Calculated properties

Task: estimate the r²SCAN-D4/SMD//B3LYP-D4 result for the aqueous cleavage of the Si-B bond of Si(OH)3-BH3⁻ (a cluster model of boron-doped silicon) by F⁻ (3 further explicit waters, etchant at 1 mol/L, dissociative path) (remark: this method missed its lab check; the change with temperature is unreliable; continuum solvation is poor at so high a charge).
Answer: log10 of the Eyring rate per bond in s⁻¹ (80 °C, 1 mol/L of etchant) -7.7

Q: What does PBEsol on HSE06 geometries give for the Y–vacancy complex (Y<sub>Zr</sub>–V<sub>O</sub>) in hafnium zirconate (space group Pc, #7) (polar orthorhombic phase, Hf and Zr in alternate (001) planes, charge +2, spin 1/2, on the O site with 1 Hf and 2 Zr at a mean 2.11 Å, about C1 symmetry, nucleus: O with 2 Hf at 2.06 to 2.34 Å, 1 Zr at 2.18 Å and 1 O at 2.30 Å, 2.3 Å from the atom with the most spin)?
A: The isotropic ¹⁷O hyperfine coupling a is -27.0 MHz, the axial ¹⁷O hyperfine coupling b (A∥ = a + 2b) is -54.7 MHz, the quadrupole coupling eQVzz/h of ¹⁷O is -5.24 MHz and the net spin on the atom (in its Voronoi cell) is 0.354 electrons.